DFT results

At the r2SCAN meta-GGA level, Sr2AuAl6Si4 (space group No. 166) shows a DOS(EF) (with SOC) of 0.13 per eV per atom.
At the r2SCAN meta-GGA level, BaAu2Ga2Sn (space group P-3m1) shows a DOS(EF) (with SOC) of 0.39 per eV per atom.
According to r2SCAN meta-GGA, Mg2Pd5Pt (space group No. 55) has a DOS(EF) (with SOC) of 0.87 per eV per atom.
According to r²SCAN+rVV10, ordered Y3RhTe1.5S0.5 (space group No. 12) has a DOS(EF) (with SOC) of 0.52 per eV per atom.
According to r2SCAN meta-GGA, La2IrIn (space group No. 123) has a DOS(EF) (with SOC) of 0.65 per eV per atom.
According to r²SCAN+rVV10, Sr5In2Bi6 (space group No. 55) has a DOS(EF) (with SOC) of 0.05 per eV per atom.
According to r2SCAN meta-GGA, ordered InSn0.5Si0.5P2 (space group No. 42) has a DOS(EF) (with SOC) of 0.06 per eV per atom.
According to r2SCAN meta-GGA, Ta2VRu (space group No. 225) has a DOS(EF) (with SOC) of 0.52 per eV per atom and an atomisation energy per atom including spin-orbit effects of 6.77 eV per atom.
At the r²SCAN+rVV10 level, La4BiAs2 (space group Cmcm) shows a DOS(EF) (with SOC) of 0.64 per eV per atom.
According to r2SCAN meta-GGA, Y2InSn (space group No. 123) has a DOS(EF) (with SOC) of 0.66 per eV per atom.
According to r2SCAN meta-GGA, HfTiMoRh (space group No. 99) has a DOS(EF) (with SOC) of 0.78 per eV per atom.
According to r2SCAN meta-GGA, Ca3Pt4Si4 (space group No. 71) has a DOS(EF) (with SOC) of 0.48 per eV per atom and an atomisation energy per atom including spin-orbit effects of 5.08 eV per atom.
According to r2SCAN meta-GGA, Ca2RuIr3Ge4 (space group No. 115) has a DOS(EF) (with SOC) of 0.43 per eV per atom.
At the r²SCAN+rVV10 level, InGe6Te8 (space group R-3) shows a DOS(EF) (with SOC) of 0.53 per eV per atom.
According to r2SCAN meta-GGA, Mg6Rh5Ir (space group No. 71) has a DOS(EF) (with SOC) of 0.55 per eV per atom and an atomisation energy per atom including spin-orbit effects of 4.01 eV per atom.
According to r2SCAN meta-GGA, Fe2PdPt8 (space group No. 12) has a DOS(EF) (with SOC) of 0.74 per eV per atom.
According to r2SCAN meta-GGA, TaV3W4 (space group No. 47) has a DOS(EF) (with SOC) of 0.80 per eV per atom and an atomisation energy per atom including spin-orbit effects of 6.52 eV per atom.
According to r²SCAN+rVV10, K3Y2PaS6 (space group No. 12) has a DOS(EF) (with SOC) of 0.52 per eV per atom.
According to r2SCAN meta-GGA, MnNi2Pt6 (space group C2/m) has a DOS(EF) (with SOC) of 0.73 per eV per atom and an atomisation energy per atom including spin-orbit effects of 5.05 eV per atom.
According to r2SCAN meta-GGA, Ca3Pt8Sb (space group R3m) has a DOS(EF) (with SOC) of 0.53 per eV per atom.
At the r2SCAN meta-GGA level, Rb2BiCu3F12 (space group R-3m) shows a DOS(EF) (with SOC) of 0.06 per eV per atom.
At the r²SCAN+rVV10 level, Ag3OsBr8 (space group No. 21) shows a DOS(EF) (with SOC) of 0.41 per eV per atom.
At the r2SCAN meta-GGA level, SrPt2Zn2 (space group No. 139) shows a DOS(EF) (with SOC) of 0.36 per eV per atom.
According to r2SCAN meta-GGA, CaIrZnAl (space group Cmc21) has a DOS(EF) (with SOC) of 0.50 per eV per atom and an atomisation energy per atom including spin-orbit effects of 3.95 eV per atom.